Crystal; Theory; Nearest-neighbor Ni distance at the lowest-energy site [angstrom]; h_ad at the global-minimum site (zero at the clean surface's outermost atom) [angstrom]; Bader charge q in the most favorable site [e]; Adatom local spin magnetic moment, magnitude, by Hirshfeld analysis at the energetically most favorable site [μ_B]
single O adatom on the Ni(100) surface; RPBE; 1.97; 0.92; -0.96; 0.13